Formula, Space group, Case, Theory, Remark, Result
vanadium(IV) oxide(R), -, "Br(O) center, sublattice concentration 1/16", HSE06 hybrid DFT, -, total spin moment ms of the cell 9 μB; highest spin moment of any atom 1.152 μB
L12 Ni3Fe, No. 221, "Ir(Ni) center, sublattice concentration 1/24", N12, doubtful, total spin moment ms of the cell 35.71 μB